Task: estimate the HSE06 on r²SCAN geometries result for an In atom (bonded to 6 O; 3.83 Å from the defect) at an O vacancy holding one H (charge +1; as H on metal; the missing O was bonded to 1 In, 1 Ga and 2 Zn; nearest metals Ga at 1.9 Å, Zn at 2.0 Å, In at 2.1 Å, Zn at 2.6 Å and Ga at 3.5 Å) in amorphous InGaZnO4 generated with a cooling rate of 270 K/ps (remark: such values missed their lab check, which had only other elements; a learned potential made the glass).
Answer: indium-115 quadrupolar coupling C_Q -233 MHz

Task: estimate the r²SCAN with semicore states result for an In atom (bonded to 6 O at 2.08 to 2.54 Å) in amorphous In2O3 (defect-free, quenched sample 1) (remark: such values missed their lab check, which had only other elements; a learned potential made the glass; the sign means little, as η is near 1).
Answer: indium-115 quadrupolar coupling C_Q -144 MHz

Q: What does DFT-r2SCAN give for an In atom (bonded to 6 O at 2.05 to 2.30 Å) in amorphous In-Zn oxide (In:Zn = 2:1) (defect-free, quenched sample 2) (remark: such values missed their lab check, which had only other elements; a learned potential made the glass)?
A: The indium-115 quadrupolar coupling C_Q is -170 MHz and the quadrupole asymmetry parameter η is 0.55.